Compound  Space group  System  Method  Result
PtAs2  P-3m1  -  LDA  density of states N(E) averaged over approximately EF ± 0.4 eV 0.427 states/eV per atom
orthorhombic NiRuSi2  Pmn21, orthorhombic  neutral antisite Ru on the Ni sublattice (Ru_{Ni}), 32-atom cell, from the pure elements  PET-OMat-S (machine-learned potential)  formation enthalpy 0.08 eV
cubic AgBr6CsInRb  F-43m, cubic  Ca at the Ag position (Ca_{Ag}), 1 in 4  PBEsol  unit cell dimension a 10.98 angstrom; mean distance between the dopant and its 6 nearest neighbours 2.778 angstrom; ΔV/V (per-atom volumes) 2.738 %
tetragonal ordered Zn0.5Cd0.5O  P-4m2, tetragonal  -  WC  V/N 13.8 Å^3/atom